{"formula": "clean monoclinic HfO₂(-111) surface", "case": "surface Hf atom (bonded to 6 O, and to N of the adsorbate; 1.0 Å below the adsorbate-free surface's top heavy atom; one of 3 alike) beside the adsorbed product of the step Hf(NEtMe)4 → Hf(NEtMe)3* + NEtMe*, coverage 0.76 per nm²", "xc": "r2SCAN ΔSCF on r2SCAN+rVV10 geometries", "remark": "its lab check passed, but had no case like this; its calibration, in a metal, may not carry over; the product may have lower forms; less sure for a transition metal in a compound", "Hf 4f7/2 binding energy (referenced to the vacuum level of the adsorbate-free surface, calibrated to one measured line) [eV]": 21.55}